Calculated properties

Formula  Symmetry  Case  Method  Remark  Result  lab value
YScTa₂O₈  P2, No. 3  -  r2SCAN meta-GGA  -  lattice constant a 4.973 Å; lattice constant b 5.685 Å; lattice constant c 5.201 Å; density 7.054 g/cm³; mean distance to the nearest neighbour 1.968 Å; β of the conventional cell 93.25 °  -
TiC  -  (001) film, about 11 Å thick  DFT (PBEsol)  -  lattice constant a 3.035 Å; mean distance to the nearest neighbour 2.114 Å; height between the outermost atoms 8.682 Å  -
W2MoSi6  C222  -  DFT (PBE)  -  lattice constant a 4.616 Å; lattice constant b 8.004 Å; lattice constant c 6.637 Å; density 8.561 g/cm³; mean distance to the nearest neighbour 2.574 Å; shortest distance between two atoms 2.568 Å  -
Al4PSb3  Pmm2  -  r2SCAN meta-GGA  -  lattice constant a 4.240 Å; lattice constant b 8.507 Å; lattice constant c 5.986 Å; density 3.877 g/cm³; mean distance to the nearest neighbour 2.531 Å; mean distance from P to its 4 nearest neighbours 2.435 Å  -
CsCNS  Pnma, No. 62  Ga replacing C, 1 in 8  DFT (PBEsol)  -  lattice constant a 8.301 Å; lattice constant b 6.180 Å; lattice constant c 8.183 Å; mean distance from the doped site to its nearest neighbour 1.787 Å; change in volume per atom 2.219 %  -
Ta₄NbC₅  C2/m, No. 12  N replacing C (next to 6 Ta), 1 in 15  DFT (PBE)  -  lattice constant a 10.51 Å; lattice constant b 3.165 Å; lattice constant c 7.757 Å; mean distance from the doped site to its 6 nearest neighbours 2.297 Å; change in volume per atom -0.146 %  -
CZTS  I-42m, No. 121  -  DFT (PBE)  -  lattice constant a 5.463 Å; lattice constant c 10.95 Å  a = 5.427, c = 10.848 Å (kesterite, powder, X-ray diffraction)
NbWSe₄  C2/m, No. 12  -  PBE+D3(BJ)  -  lattice constant a 25.85 Å; lattice constant b 3.353 Å; lattice constant c 5.803 Å; density 8.031 g/cm³; mean distance to the nearest neighbour 2.547 Å; β of the conventional cell 102.9 °  -
SnSiGe₂  Pmn2₁, No. 31  -  r2SCAN meta-GGA  -  lattice constant a 4.114 Å; lattice constant b 8.254 Å; lattice constant c 5.825 Å  -
hexagonal close-packed aluminum  -  -  DFT (PBE)  -  lattice constant a 2.841 Å; lattice constant c 4.765 Å; density 2.690 g/cm³; mean distance to the nearest neighbour 2.841 Å; mean distance from Al to its 12 nearest neighbours 2.867 Å  Al (Fm-3m): density 2707 kg/m³ (293 K, 99.5% pure)
CoFe  P-3m1  Ni substituting for Co, under +1.5% of biaxial strain in the (0001) plane, 25% Ni  DFT (PBEsol)  not the ground state  lattice constant a 2.485 Å  -
SnGe  F-43m  Bi substituting for Sn, 1 in 16  DFT (PBE)  -  lattice constant a 6.237 Å; mean distance from the doped site to its 4 nearest neighbours 2.810 Å; change in volume per atom 1.534 %  -
PdNiGeSi  Pmn21  -  DFT (PBE)  -  lattice constant a 3.367 Å; lattice constant b 5.700 Å; lattice constant c 6.027 Å; density 7.633 g/cm³; mean distance to the nearest neighbour 2.406 Å; shortest distance between two atoms 2.358 Å  -
α-chromium  -  -  DFT (PBEsol)  -  lattice constant a 2.815 Å  a = 2.88 Å (bulk)
In₂AlSb₂As  P3m1, No. 156  -  DFT (PBEsol)  -  lattice constant a 4.427 Å; lattice constant c 10.85 Å; density 5.185 g/cm³; mean distance to the nearest neighbour 2.660 Å; shortest distance between two atoms 2.630 Å  -
TaMoS₂Se₂  P3m1, No. 156  P replacing S (next to 3 Ta), 1 in 8  PBE+D3(BJ)  -  lattice constant a 3.292 Å; lattice constant c 12.28 Å; mean distance from the doped site to its 3 nearest neighbours 2.444 Å; change in volume per atom -0.117 %  -